TiO₂ in the rutile structure with Ta on 2 of the Ti sites and N on 2 of the O sites in 8 formula units, most favorable arrangement found, P1 symmetry, no external stress by DD-PBE0 on r2SCAN+rVV10 geometries (remark: not checked against measurements) → theoretical energy gap 2.76 eV